I trapped at a vacancy of Al in Al3Sc (space group Pm-3m) (I next to 4 Sc and 8 Al) was studied in r2SCAN meta-GGA (remark: not checked against measurements; the small cell strains the interstitial, raising its energy), where its binding energy of interstitial I to the vacancy (positive if they attract, without zero-point energy) equals 3.99 eV and its binding energy of interstitial I to the vacancy (positive if they attract, with zero-point energy) equals 3.99 eV.